Computed values

crystal  theory  remark  single-path hopping rate in the most favorable direction at 25 °C [s⁻¹]  single-path hopping rate in the most favorable direction at 100 °C [s⁻¹]  single-path hopping rate in the most favorable direction at 250 °C [s⁻¹]  single-path hopping rate in the most favorable direction at 400 °C [s⁻¹]
isolated Mo adatom on Cu(111) whose top layer contains Ti at a fraction of 1/4  transition-state theory on r²SCAN+rVV10  not checked against measurements; the program warned about an electronic state; the added element's arrangement is assumed  2.9e+07  3.3e+08  5.5e+09  2.6e+10